Simulation summary

r²SCAN predicts that Heusler ErPd2Sn (remark: metallic, and in good metals electrons carry most of the heat) has a K/μ of 4.28, a compressional wave velocity of 3.84 km/s, a shear-wave speed c_s of 1.62 km/s, a Debye-averaged speed of sound of 1.83 km/s, a Θ_D of 205 K and an amorphous limit of the lattice thermal conductivity of 0.56 W m-1 K-1.
r²SCAN predicts that orthorhombic intermetallic Ba2PtAu3 [No. 25] (remark: metallic, and in good metals electrons carry most of the heat) has a K/μ of 3.18, a compressional wave velocity of 2.77 km/s, a shear-wave speed c_s of 1.30 km/s, a Debye-averaged speed of sound of 1.47 km/s, a Θ_D of 144 K and an amorphous limit of the lattice thermal conductivity of 0.33 W m-1 K-1.
r²SCAN predicts that tetragonal intermetallic MnPd4Ag3 [No. 139] (remark: metallic, and in good metals electrons carry most of the heat) has a K/μ of 3.41, a compressional wave velocity of 4.25 km/s, a shear-wave speed c_s of 1.95 km/s, a Debye-averaged speed of sound of 2.20 km/s, a Θ_D of 261 K and an amorphous limit of the lattice thermal conductivity of 0.72 W m-1 K-1.
r2SCAN+U predicts that orthorhombic YFO has a K/μ of 2.13, a compressional wave velocity of 7.45 km/s, a shear-wave speed c_s of 4.01 km/s, a Debye-averaged speed of sound of 4.47 km/s, a Θ_D of 593 K and an amorphous limit of the lattice thermal conductivity of 1.7 W m-1 K-1. Measurements on it find a longitudinal speed of sound of 6.9 km/s (single crystal) and a transverse speed of sound of 4000 m/s.
r²SCAN gives HfTa3B4 [Pmm2] (remark: metallic, and in good metals electrons carry most of the heat) a K/μ of 1.28, a compressional wave velocity of 6.36 km/s, a shear-wave speed c_s of 3.93 km/s, a Debye-averaged speed of sound of 4.34 km/s, a Θ_D of 570 K and an amorphous limit of the lattice thermal conductivity of 1.5 W m-1 K-1.
r²SCAN gives orthorhombic hafnium iron silicide HfFeSi [No. 62] (remark: metallic, and in good metals electrons carry most of the heat) a K/μ of 1.59, a compressional wave velocity of 5.59 km/s, a shear-wave speed c_s of 3.27 km/s, a Debye-averaged speed of sound of 3.63 km/s, a Θ_D of 439 K and an amorphous limit of the lattice thermal conductivity of 1.1 W m-1 K-1.
r²SCAN predicts that orthorhombic AgScSnSeS2 [No. 63] has a K/μ of 1.91, a compressional wave velocity of 3.84 km/s, a shear-wave speed c_s of 2.13 km/s, a Debye-averaged speed of sound of 2.38 km/s, a Θ_D of 248 K and an amorphous limit of the lattice thermal conductivity of 0.55 W m-1 K-1.
r2SCAN+U predicts that orthorhombic magnesium nickel palladium oxide MgNiPdO4 [No. 74] has a K/μ of 2.88, a compressional wave velocity of 6.63 km/s, a shear-wave speed c_s of 3.23 km/s, a Debye-averaged speed of sound of 3.63 km/s, a Θ_D of 487 K and an amorphous limit of the lattice thermal conductivity of 1.5 W m-1 K-1.